Computed values

the reaction AlF* → Al* + F* on Mo(110) was studied in RPBE//rev-vdW-DF2 (remark: this method puts whole depositions too far uphill), where its reaction energy relative to isolated adsorbed species, without coadsorbate interactions equals 0.95 eV.
Within rev-vdW-DF2, the reaction Ti(NH2)CpCl2* → TiCp(NH)Cl2* + H* on N/Ti-terminated TiN(100) (remark: this method puts whole depositions too far uphill) is found to have a reaction energy relative to isolated adsorbed species, without coadsorbate interactions of 0.98 eV.
The reaction [C3H7O]* + HfCp(NMe2)3 → NMe2* + [C3H7O]Hf(C5H5)(NMe2)2 (HfCp(NMe2)3 = (cyclopentadienyl)tris(dimethylamido)hafnium) at a full inhibitor layer of isopropanol (bound by iPrOH → C3H7O* + ½ H2; 3.8 per nm²) on bare ruthenium(0001) (1.57 nm² supercell) was studied in optB88-vdW//r2SCAN+rVV10 (remark: not checked against measurements; the separated products may be too high), where its net reaction energy with reactants and products at infinite separation equals -0.06 eV.
dissociation of adsorbed SiH₂N(CH₃)₂ into SiHN(CH₃)₂* and H* on Si-terminated Mo₅Si₃(110) was studied in rev-vdW-DF2 (remark: not checked against measurements), where its reaction energy relative to isolated adsorbed species, without coadsorbate interactions equals -0.18 eV.
Within HSE06-D3(BJ)//r2SCAN+rVV10, the reaction O-[C3H9Si]* + HfI4 → O-HfI3* + [C3H9Si]I at a full inhibitor layer of (dimethylamino)trimethylsilane (bound by SiMe3(NMe2) + H* → SiC3H9* + C2H7N; 2.8 per nm²), less one molecule per cell, on amorphous SiO₂ with 4.1 OH/nm² (1.45 nm² supercell) (remark: not checked against measurements; one patch of a glass that a learned potential made; the slab has a lower form) is found to have a reaction energy to the adsorbed products, relative to the separated reactants of -0.68 eV and a net reaction energy with reactants and products at infinite separation of -0.58 eV.
The etch step CCl4(g) → CCl (on 3 Si) + 3 Cl (each on 1 Si), with the surface's Si-Si parted (CCl4 breaking its C-Cl bond) on clean p(2×2)-reconstructed Si(100) surface with buckled dimers (1.18 nm² surface cell) was studied in HSE06-D3(BJ)//r2SCAN+rVV10 (remark: not checked against measurements), where its reaction energy relative to the separated reactants equals -6.12 eV.
Within r2SCAN+rVV10//rev-vdW-DF2, the reaction CH2C(O)CHCHCHC* → CH2C(O)CCHCHC* + H* on Rh(211) (remark: not checked against measurements; the slab's lower magnetic state isn't used) is found to have a reaction energy relative to isolated adsorbed species, without coadsorbate interactions of -0.28 eV.
Within optB88-vdW//rev-vdW-DF2, the reaction NH₃* + F* → NH₂* + HF* on the Co/Si-terminated CoSi(100) surface (remark: not checked against measurements) is found to have a reaction energy relative to isolated adsorbed species, without coadsorbate interactions of 1.20 eV.
Within optB88-vdW//rev-vdW-DF2, bond scission in adsorbed C₂H₂ to give 2 CH* on Co(0001) (remark: not checked against measurements) is found to have a reaction energy relative to isolated adsorbed species, without coadsorbate interactions of 0.42 eV.
the reaction NbH3Cp2* + H* → NbH3(Cp)* + CpH* on Si-terminated NbSi2(10-12) was studied in r2SCAN+rVV10//rev-vdW-DF2 (remark: this method puts whole depositions too far uphill; the surface itself rearranges), where its reaction energy relative to isolated adsorbed species, without coadsorbate interactions equals -1.54 eV.
the reaction CH3O* → CH3* + O* on Al/Ni-terminated NiAl(110) was studied in rev-vdW-DF2 (remark: not checked against measurements), where its reaction energy relative to isolated adsorbed species, without coadsorbate interactions equals -0.23 eV.
Within r2SCAN+rVV10//rev-vdW-DF2, SiHBr₃_ads → SiBr₃_ads + H_ads on silicon-terminated tetragonal MoSi₂(112) (remark: not checked against measurements) is found to have a reaction energy relative to isolated adsorbed species, without coadsorbate interactions of -1.43 eV.
Within ωB97M-V//r2SCAN+rVV10, the reaction O-H* + SiMe2(NMe2)2 → O-SiMe2(NMe2)* + HNMe2 (SiMe2(NMe2)2 = bis(dimethylamino)dimethylsilane) on amorphous Al2O3 with 7.2 OH per nm² (1.11 nm² cell) (remark: not checked against measurements; one patch of a glass that a learned potential made; the gaseous product is hardly bound there; the slab has a lower form) is found to have a reaction energy to the adsorbed products, relative to the separated reactants of -0.87 eV.
the reaction CH2CHC* → CHCHC* + H* on Si-terminated C54-TiSi2(111) was studied in optB88-vdW//rev-vdW-DF2 (remark: not checked against measurements), where its reaction energy relative to isolated adsorbed species, without coadsorbate interactions equals 0.05 eV.
W(CH₃)₆(ads) → W(CH₃)₅(ads) + CH₃(ads) on Si-terminated t-WSi₂(112) was studied in RPBE//rev-vdW-DF2 (remark: this method puts whole depositions too far uphill), where its reaction energy relative to isolated adsorbed species, without coadsorbate interactions equals -1.31 eV.
Within r2SCAN+rVV10//rev-vdW-DF2, the CH₂CCH + O → CH₂CC + OH reaction with all species adsorbed on Cu(111) (remark: not checked against measurements) is found to have a reaction energy relative to isolated adsorbed species, without coadsorbate interactions of -0.25 eV.
Within RPBE//rev-vdW-DF2, breakdown of AlH(CH₃) already adsorbed on Al/Ir-terminated IrAl(110) into AlH* and CH₃* (remark: this method puts whole depositions too far uphill; a bond is so stretched that an adsorbate may be little more than its pieces) is found to have a reaction energy relative to isolated adsorbed species, without coadsorbate interactions of 1.03 eV.
Within rev-vdW-DF2//r2SCAN+rVV10, the reaction SiH2Cl* + H* → SiH2* + HCl(g) (elimination from an adsorbed fragment; the group's Cl leaves with the other site's H) at the two atoms of one dimer (Ge-SiH2Cl and Ge-H) on otherwise H-covered Si(001)-2×1 (2.36 nm² cell) (remark: not checked against measurements) is found to have a best-site reaction energy, products separated of 1.85 eV.
Within r2SCAN+rVV10//rev-vdW-DF2, the reaction Ni(CH2CHCH2)(Cp)* + O* → Ni(cyclo[CCHCHCHCH])(CH2CHCH2)* + OH* on Ni(111) (remark: this method puts whole depositions too far uphill) is found to have a reaction energy relative to isolated adsorbed species, without coadsorbate interactions of -1.81 eV.
Ta(NH₃)Cl₄* dissociation to Ta(NH₃)Cl₃* + Cl* over ε-TaN(10-11) with N termination was studied in optB88-vdW//rev-vdW-DF2 (remark: this method puts whole depositions too far uphill), where its reaction energy relative to isolated adsorbed species, without coadsorbate interactions equals -1.05 eV.
CH₃OH(ads) → CH₃O(ads) + H(ads) on the Ir(111) surface was studied in r2SCAN+rVV10//rev-vdW-DF2 (remark: not checked against measurements), where its reaction energy relative to isolated adsorbed species, without coadsorbate interactions equals 0.09 eV.
dissociation of adsorbed SiClOH into SiOH* and Cl* on Si-terminated Mo₃Si(110) was studied in optB88-vdW//rev-vdW-DF2 (remark: not checked against measurements), where its reaction energy relative to isolated adsorbed species, without coadsorbate interactions equals 0.11 eV.
Within r2SCAN+rVV10//rev-vdW-DF2, the bond-breaking step that turns adsorbed CoCl₂ into adsorbed CoCl plus chlorine adatom on Al/Co-terminated CoAl(110) (remark: this method puts whole depositions too far uphill; the energy of spin polarization is rev-vdW-DF2's; the program warned about an electronic state; may be off by tenths of an eV, from the treatment of spin; the slab's lower magnetic state isn't used) is found to have a reaction energy relative to isolated adsorbed species, without coadsorbate interactions of -0.42 eV.
dissociation of adsorbed AlBrCl₂ into AlBrCl* and Cl* on Al-terminated Al₃Ta(110) was studied in RPBE//rev-vdW-DF2 (remark: this method puts whole depositions too far uphill), where its reaction energy relative to isolated adsorbed species, without coadsorbate interactions equals 0.36 eV.
The etch step Cl2(g) → 2 Cl (each on 3 Ta) (Cl2 breaking its Cl-Cl bond) on adsorbate-free Ta(110) (1.23 nm² surface cell) was studied in rev-vdW-DF2//r2SCAN+rVV10 (remark: not checked against measurements), where its reaction energy relative to the separated reactants equals -6.60 eV.
BHBr₂(ads) → BBr₂(ads) + H(ads) on the W(110) surface was studied in rev-vdW-DF2 (remark: not checked against measurements), where its reaction energy relative to isolated adsorbed species, without coadsorbate interactions equals 0.13 eV.
Within r2SCAN+rVV10, the reaction Si-O + NH3 → Si-NH2 + H-O of one molecule with one Si-O bond in low-k organosilicate glass (SiCOH) with a 1:3 CH3:Si ratio (Si₃₀C₁₀O₅₅H₃₀ supercell) (one typical bond, r = 1.6 Å, θ(Si–O–Si) = 153°, nearest neighbors of attacked Si: 4 O, of leaving O: 2 Si) (remark: this method missed its lab check on reaction energies; the glass is a bond-switching model) is found to have a net reaction energy E_rxn (reference: molecule in vacuum and empty glass matrix, negative values favorable) of 1.00 eV.
Within optB88-vdW//r2SCAN+rVV10, the reaction BuCCH → C6H9* + H* (by C-H scission; BuCCH = 1-hexyne) on amorphous HfO₂ with 6.7 OH/nm² (1.19 nm² supercell) (remark: not checked against measurements; one patch of a glass that a learned potential made) is found to have a reaction energy to the adsorbed products, relative to the separated reactants of -0.33 eV.
Within RPBE//rev-vdW-DF2, the reaction AlH(acac)* → Al(acac)* + H* on Al-terminated θ-CuAl2(001) (acac: acetylacetonate) (remark: this method puts whole depositions too far uphill; the surface itself rearranges) is found to have a reaction energy relative to isolated adsorbed species, without coadsorbate interactions of 0.74 eV.